DFT results

At the LDA level, PtS2Se2Sn in #12 (remark: doubtful: the gap is so narrow that the bands may be inverted) shows a harmonic mean of the directional hole effective masses of 0.384 m0.

At the GGA-PBEsol level, chalcopyrite zinc silicon nitride (-1.2% biaxial strain parallel to (001)) shows a strain energy of 2.700 meV atom⁻¹ and a ⟨σ_∥⟩ (tension positive) of -3.487 GPa.